1. acetic acid adsorbed on bare Ge(111), with adatoms and rest atoms (2×2), intact molecule, surface coverage 0.60 nm^-2: r2SCAN+rVV10 (remark: at best metastable, as a reacted form is lower in r2SCAN+rVV10) d_min(O_ads···Ge_surf), nonbonded 3.08 angstrom, maximum change in C–O bond length upon adsorption -0.013 angstrom, maximum change in O–H bond length upon adsorption 0.009 angstrom, maximum change in C–H bond length upon adsorption 0.004 angstrom